{"compound": "rhombohedral dibismuth tritelluride (Bi₂Te₃)", "space_group": "R-3m", "system": "atomically thin sheet, 3 layers", "method": "PBE+D3", "electron affinity [eV]": 4.64, "measured": "Bi2Te3 (R-3m): electron affinity 5.2 eV"}
{"compound": "PbSnS2", "space_group": "Amm2", "system": "sheet, 2 layers", "method": "r2SCAN+rVV10", "remark": "doubtful", "electron affinity [eV]": 2.49}
{"compound": "monoclinic copper diphosphide (CuP₂)", "space_group": "P2₁/c", "system": "(001) surface, 13.9 Å film", "method": "PBE+D3(BJ)", "electron affinity [eV]": 5.19}
{"compound": "gallium(III) antimonide (GaSb)", "system": "(110) surface slab, about 11 Å thick", "method": "PBE", "electron affinity [eV]": 4.07}
{"compound": "hexagonal germanium carbide (GeC)", "space_group": "P-6m2", "system": "atomically thin sheet, 1 layer", "method": "HSE06@PBE", "electron affinity [eV]": 2.42}
{"compound": "MgHgSe2", "space_group": "R3m", "system": "(11-20) surface, 6.4 Å film", "method": "PBEsol", "electron affinity [eV]": 4.19}
{"compound": "hexagonal ScH₂Cl (11-20) surface", "space_group": "P6/mmm", "system": "3.6 Å film", "method": "LDA", "electron affinity [eV]": 4.42}
{"compound": "rhombohedral antimony(III) iodide", "space_group": "R-3", "system": "atomically thin sheet, 1 layer", "method": "PBE+D3(BJ)", "electron affinity [eV]": 3.89}
{"compound": "orthorhombic barium zinc fluoride (BaZnF₄)", "space_group": "Cmc2₁", "system": "(110) surface, 8.0 Å film", "method": "r²SCAN", "electron affinity [eV]": 1.15}
{"compound": "monoclinic Sn₂GeSe₆", "space_group": "C2/m", "system": "atomically thin sheet, 1 layer", "method": "LDA", "electron affinity [eV]": 5.50}
{"compound": "PbCl2-type calcium difluoride (010) surface", "system": "7.1 Å film", "method": "r²SCAN", "electron affinity [eV]": 0.78}
{"compound": "orthorhombic CdNaSb (010) surface", "space_group": "Pnma", "system": "11.8 Å film", "method": "PBEsol", "electron affinity [eV]": 3.66}
{"compound": "rhombohedral aluminum(III) oxide (Al₂O₃)", "space_group": "R-3", "system": "(11-20) surface, 7.2 Å film", "method": "PBE", "electron affinity [eV]": 3.61, "measured": "Al2O3 (phase not stated): electron affinity 1 eV"}
{"compound": "wurtzite lithium chloride (11-20) surface", "system": "7.9 Å film", "method": "PBE", "electron affinity [eV]": 1.73}
{"compound": "Hg3O2Cl2", "space_group": "P21/c", "system": "(010) surface, 10.6 Å film", "method": "PBE", "remark": "doubtful: the cells may differ in a second way, such as a distortion that only some of them made, so their differences needn't come from the stated change", "electron affinity [eV]": 5.23}
{"compound": "hexagonal-diamond Ge", "space_group": "P63/mmc", "system": "(11-20) surface, 12.0 Å film, hydrogen-capped", "method": "PBEsol", "electron affinity [eV]": 3.52}